orthorhombic Cu3Pb (Pmmn) was studied in PET-OMat-S (machine-learned potential), where its formation energy from the elements equals 0.16 eV per atom. BaAgNaSe2 (Cmme) was studied in SevenNet-l3i5+D3(BJ) (machine-learned potential), where its Voigt–Reuss–Hill shear modulus equals 14.45 GPa, its polycrystalline Young's modulus (Hill) equals 38.50 GPa, its Poisson's ratio (Voigt–Reuss–Hill average) equals 0.332, its isotropic aggregate V_P equals 3.270 km/s, its transverse acoustic velocity v_T in polycrystalline form equals 1.639 km/s and its elastic-constant Debye temperature T_D equals 184.0 K. Within DFT-PBEsol, monoclinic Hg5ZnS2Te4 (Cm) is found to have an average volume per atom of 30.2 Å³/atom. Within DFT (r2SCAN), tetragonal IrWO4 (I41md) (-1.6% uniaxial strain along [100]) is found to have a density of states within about 0.4 eV of the Fermi energy of 0.421 states/eV per atom and a uniaxial stress (tension positive) of -5.753 GPa.